We ran HSE12 on the TiSi2-type TiGe$_2$ (110) surface (film 8.6 angstroms in thickness) and found that its work function is 3.89 eV.

We ran HSE12s on the CrRh$_2$ (010) surface (space group Cmcm, #63) (film 13.7 angstroms in thickness) (remark: doubtful: the cells may be in different spin or electronic states, so their differences needn't come from the stated change) and found that its work function is 4.63 eV.

When the B2 ScIr (110) surface (space group Pm-3m, #221) (film 6.8 angstroms in thickness) is calculated with r²SCAN, the work function is 4.24 eV.

We ran r²SCAN on the IrNiO$_4$ (001) surface (space group P2/c, #13) (film 5.0 angstroms in thickness) and found that its work function is 6.02 eV.